Calculated properties

- gaseous TaMe⁺, quartet, cation of: methyltantalum: ωB97M-V//ωB97X-D3(BJ) (remark: the doublet is spin-contaminated, so the true gap may differ much) electronic energy of the doublet relative to the quartet 0.21 eV
- gaseous W(CO)2(N2)⁺, quartet, cation of: dicarbonyl(dinitrogen)tungsten: PBE0-D3(BJ)//ωB97X-D3(BJ) electronic energy of the doublet relative to the quartet 0.11 eV
- gaseous Ir(EtCp)⁻, quartet, anion of: (ethylcyclopentadienyl)iridium: B2GP-PLYP-D3(BJ)//ωB97X-D3(BJ) electronic energy of the doublet relative to the quartet 0.59 eV
- gaseous CoOF⁺, quartet, cation of: fluorooxocobalt: r2SCAN-D4//ωB97X-D3(BJ) (remark: the doublet is spin-contaminated, so the true gap may differ much; a ground state's spin is unsure) electronic energy of the doublet relative to the quartet 0.61 eV
- gaseous MoCl4(PMe3)2⁻, quartet, anion of: tetrachlorobis(trimethylphosphine)molybdenum: B2GP-PLYP-D3(BJ)//ωB97X-D3(BJ) (remark: the doublet is spin-contaminated, so the true gap may differ much) electronic energy of the doublet relative to the quartet 0.56 eV
- gaseous NbOF⁻, quartet, anion of: fluorooxoniobium: PBE0-D3(BJ)//ωB97X-D3(BJ) (remark: the doublet is spin-contaminated, so the true gap may differ much; a ground state's spin is unsure) electronic energy of the doublet relative to the quartet 0.26 eV
- gaseous TaBr2, name: tantalum dibromide: PBE0-D3(BJ)//ωB97X-D3(BJ) (remark: the doublet is spin-contaminated, so the true gap may differ much; a ground state's spin is unsure) electronic energy of the doublet relative to the quartet 0.26 eV
- gaseous Ru(PH3)⁺, quartet, cation of: (phosphine)ruthenium: ωB97M-V//ωB97X-D3(BJ) (remark: the doublet is spin-contaminated, so the true gap may differ much) electronic energy of the doublet relative to the quartet 0.51 eV
- gaseous WOCl, name: chlorooxotungsten: r2SCAN-D4//ωB97X-D3(BJ) (remark: the doublet is spin-contaminated, so the true gap may differ much) electronic energy of the doublet relative to the quartet 0.37 eV
- gaseous RuCl2(OH), name: dichloro(hydroxo)ruthenium: ωB97M-V//ωB97X-D3(BJ) (remark: a ground state's spin is unsure) electronic energy of the doublet relative to the quartet 0.11 eV
- gaseous Nb(NH2)2, name: diamidoniobium: B2GP-PLYP-D3(BJ)//ωB97X-D3(BJ) (remark: the doublet is spin-contaminated, so the true gap may differ much) electronic energy of the doublet relative to the quartet 0.34 eV
- gaseous Re(OH)2, name: dihydroxorhenium: B2GP-PLYP-D3(BJ)//ωB97X-D3(BJ) (remark: a ground state's spin is unsure) electronic energy of the doublet relative to the quartet 0.00 eV, electronic energy of the sextet relative to the quartet 0.28 eV
- gaseous RuH2Cl2⁺, quartet, rearranged, cation of: dichlorodihydridoruthenium: B2GP-PLYP-D3(BJ)//ωB97X-D3(BJ) electronic energy of the doublet relative to the quartet 0.59 eV
- gaseous ReO(OMe)⁺, quartet, cation of: methoxooxorhenium: ωB97M-V//ωB97X-D3(BJ) (remark: the doublet is spin-contaminated, so the true gap may differ much) electronic energy of the doublet relative to the quartet 0.46 eV
- gaseous MoH2F2⁻, quartet, anion of: difluorodihydridomolybdenum: r2SCAN-D4//ωB97X-D3(BJ) (remark: a ground state's spin is unsure) electronic energy of the doublet relative to the quartet 0.32 eV
- gaseous Mo(OMe)3, name: trimethoxomolybdenum: B2GP-PLYP-D3(BJ)//ωB97X-D3(BJ) electronic energy of the doublet relative to the quartet 0.38 eV